r²SCAN molecular dynamics gives the recoil ejection of SiBr from the surface of Si(100)-(2×1), with one H on each dimer atom, then modified (H replaced by Br: 0.8 per nm²) (kick along the outward normal to the group SiBr as a whole, which has 3 Si-Si bonds to the surface and whose Si lies 2.08 Å below the highest atom, 1.18 nm² cell at 0 K, one trajectory after a recoil of 19.06 eV, the departing fragment being the kicked atoms with any ligands that hung on them, less any that have broken away) a highest inward force on the departing fragment of 4.59 eV/Å and a Δz at F_max for the departing fragment of 1.21 Å.